Q: What does r2SCAN+rVV10 give for Cu(001)/MgTiO$_3$(0001) (remark: this method failed a lab check: a work of adhesion's change between two substrates)?
A: The work of separation is 0.92 J/m², the work of adhesion (at most twice the metal's surface energy) is 0.92 J/m² and the contact angle is 123 degrees.

Q: What does r2SCAN+rVV10 give for the Co$_2$FeGa(111)/La$_2$O$_2$Se(0001) interface?
A: The shortest distance across is 2.09 Å and the interface dipole is 1.68 eV.

Task: estimate the r2SCAN with hybrid band edges result for 4H-SiC covered by amorphous Hf$_{0.3}$Ti$_{0.7}$O$_2$ (remark: a learned potential made the glass; this method failed a lab check: barrier for electrons).
Answer: electron barrier -0.222 eV

Task: estimate the r2SCAN meta-GGA result for Cr3Si on F-terminated diamond(111).
Answer: interface energy -2.66 J/m²

Task: estimate the r2SCAN+rVV10 with HSE06 band edges result for Rh(001)/ThO$_2$(110).
Answer: electron barrier 3.11 eV

Q: What does r2SCAN+rVV10 give for the NbP(101)/InN(10$\bar{1}$0) interface (remark: this method failed a lab check: work of separation)?
A: The work of separation is 2.18 J/m².

Q: What does r2SCAN+rVV10 give for the cubic CuI(110)/ScTaO$_4$(110) interface?
A: The work of separation is 0.33 J/m², the shortest distance across is 1.95 Å and the interface dipole is 0.46 eV.

Q: What does r2SCAN with HSE06 band edges give for a film of MoNi$_4$ on Si(111) (remark: this method failed its lab check)?
A: The electron barrier is 0.55 eV and the hole barrier is 0.57 eV.

Task: estimate the r2SCAN+rVV10 result for the Ta$_3$N$_5$(110)/hexagonal GaN(11$\bar{2}$0) interface.
Answer: work of separation 1.66 J/m², shortest distance across 1.93 Å and interface dipole -0.50 eV

Q: What does a dielectric-dependent hybrid+SOC give for the junction between Ca0.5Ba0.5SnO3 and Pb0.5Ba0.5HfO3 on Pb0.5Ba0.5HfO3(001)?
A: The hole barrier from the first layer into the second is -1.016 eV, the calculated first layer's gap is 3.622 eV and the calculated second layer's gap is 4.485 eV.

Q: What does r2SCAN+rVV10 give for the Hf(0001)/CaMg$_2$Bi$_2$(0001) interface?
A: The shortest distance across is 2.89 Å and the interface dipole is 1.49 eV.

Task: estimate the r2SCAN+rVV10 result for Au(111)/Ta$_3$N$_5$(011) (remark: this method failed its lab check).
Answer: work of separation 1.06 J/m², work of adhesion (at most twice the metal's surface energy) 1.06 J/m² and contact angle 98 degrees